{"compound": "ordered Sn0.5Ge0.5Se2", "space_group": "C2/c, No. 15", "system": "two-dimensional crystal, 1L", "method": "rVV10", "ionization energy [eV]": 5.9}
{"compound": "Sr2Ni4Mg5Zn", "space_group": "Cmmm", "method": "r2SCAN", "bulk elastic modulus [GPa]": 54}
{"compound": "NbWGe2Si2", "space_group": "C2/m, No. 12", "method": "r2SCAN", "cell parameter a [angstrom]": 8.765, "b-axis length [angstrom]": 3.299, "c-axis length [angstrom]": 6.609, "ρ_calc [g/cc]": 8.950, "mean nearest-neighbor separation [angstrom]": 2.668, "interaxial angle β in the conventional cell [°]": 111.8}
{"compound": "NbPt6Sn", "space_group": "P4/mmm, No. 123", "system": "neutral Pt vacancy (next to 4 Nb and 8 Pt), calculated in a cell of 32 atoms", "method": "HSE06", "DOS within ~0.4 eV of EF [states/eV per atom]": 0.380}
{"compound": "NiPt3Si8", "space_group": "Pm-3m, No. 221", "method": "MACE-MPA-0 (machine-learned potential)", "formation enthalpy [eV/atom]": -0.4}
{"compound": "ScHfAg", "system": "(001)-oriented film, thickness ≈ 12 Å, indexed as {001} in the underlying tetragonal cell, Li substituted for the outermost Sc", "method": "HSE06", "workfunction [eV]": 3.5}
{"compound": "BaSrZnBi2", "space_group": "Cmc2_1, No. 36", "method": "PBEsol+D3(BJ)", "remark": "doubtful: it includes the strain energy of another functional's geometry", "formation enthalpy [eV/atom]": -0.7}
{"compound": "K2MnSe2", "space_group": "Ibam, No. 72", "method": "PBEsol+DMFT", "remark": "not the ground state", "largest local d moment surviving at long times in the paramagnet [Bohr magnetons]": 4.768, "maximum instantaneous local moment of a d shell [Bohr magnetons]": 4.792}
{"compound": "ScV2Ga4", "space_group": "I4/mmm", "system": "neutral Ga-on-V antisite, 28-atom cell", "method": "r2SCAN", "remark": "doubtful: the cells may be in different spin or electronic states, so their differences needn't come from the stated change", "DOS within ~0.4 eV of EF [states/eV per atom]": 0.412, "spin polarization near the Fermi level [%]": -11.61, "total magnetic moment per cell [Bohr magnetons]": 1.195, "maximum local spin moment [Bohr magnetons]": 1.487}
{"compound": "Zr2GaN", "space_group": "R3m, No. 160", "system": "(11-20) surface, 4.8 Å thick layer", "method": "HISS", "remark": "doubtful: it includes the strain energy of another functional's geometry", "surface energy γ [J/m2]": 1.9}
{"compound": "Ca2Au3Zn6", "space_group": "P31m, No. 157", "system": "neutral Au self-interstitial, 33-atom supercell, referenced to the pure elements", "method": "r2SCAN+SOC", "remark": "doubtful: it includes the strain energy of another functional's geometry", "formation enthalpy [eV]": -0.1}
{"compound": "Au4Ag3Al", "space_group": "P4/mmm, No. 123", "system": "neutral Ag-on-Au antisite defect (13-fold site), calculated in a cell of 32 atoms", "method": "MS1", "DOS within ~0.4 eV of EF [states/eV per atom]": 0.268}
{"compound": "Ca2Li8AsP3", "space_group": "Pm", "method": "r2SCAN", "remark": "doubtful", "average electron effective mass [m₀]": 0.44}
{"compound": "B19 NbPt", "system": "(100) surface, 9.2 Å thick layer", "method": "PBEsol", "workfunction [eV]": 4.8}
{"compound": "Li2SiTeSe2", "space_group": "Cmc21", "method": "HSE06", "theoretical band gap Eg [eV]": 2.9}
{"compound": "Ga4AlBN4Sb2", "space_group": "Cm, No. 8", "method": "r2SCAN", "mean interatomic distance between antimony and its 4 nearest neighbouring atoms [angstrom]": 2.490}